Calculated properties

We ran r²SCAN on Ni2LuYSb2 (P-4m2, #115) and found that its direction-averaged hole mass mh (harmonic mean) is 0.218 mₑ, its highest Gamma-point phonon wavenumber of the calculated cell is 211.8 cm-1 and its enthalpy of mixing ΔH_mix from the F-43m end members LuNiSb and YNiSb is 3.24 meV/atom. When Lu4S5O (C2) is calculated with GGA-PBEsol, the direction-averaged hole mass mh (harmonic mean) is 0.937 mₑ, the shear modulus (VRH average) is 30.69 GPa, the VRH-averaged elastic modulus E is 82.25 GPa, the highest Gamma-point phonon wavenumber of the calculated cell is 409.6 cm-1, the enthalpy of mixing ΔH_mix from the R-3c end members Lu2S3 and Lu2O3 is 67.83 meV/atom and the polycrystalline Poisson's ratio ν (Hill average) is 0.340.